reaction of adsorbed Al(CH$_3$)$_3$F with adsorbed MoF$_4$ to form adsorbed Al(CH$_3$)$_2$F and Mo(CH$_3$)F$_4$ on Mo(110)
functional: optB88-vdW//rev-vdW-DF2
remark: the same calculation in rev-vdW-DF2 missed its lab check
activation barrier from the separately adsorbed reactants: 1.03 eV

elementary step CH$_3$C(C)CHC* + O* → CH$_2$C(C)CHC* + OH* on Ru(0001)
functional: optB88-vdW//rev-vdW-DF2
remark: the same calculation in rev-vdW-DF2 missed its lab check
activation barrier from the separately adsorbed reactants: 1.50 eV